crystal & symmetry & case & functional & remark & result \\
\hline
NiAu4Cu2 & I4/mmm & neutral nickel vacancy defect, simulation box of 28 atoms & hybrid DFT (HSE06) & doubtful: the average over energy may be far from the value at the Fermi level itself, and can even change the other way & N(E) within ~0.4 eV of EF 0.267 states/eV per atom \\
KLiHgF6 & P312 & - & PET-MAD-S 1.6 (machine-learned potential) & - & K0 30 GPa \\